Formula, Space group, System, Theory, Result
Ba2ZrPbO6, P4/mmm, on the lattice of Ba2ZrTiO6, PBE, mean distance to the closest neighbouring atom 2.227 angstrom; average nearest-neighbor distance at the 6-coordinate Pb site 2.084 angstrom
Ga2PAs, P-4m2, (100) in-plane biaxial strain of +1%, MACE-MPA-0 (machine-learned potential), V/N 22.5 Å^3/atom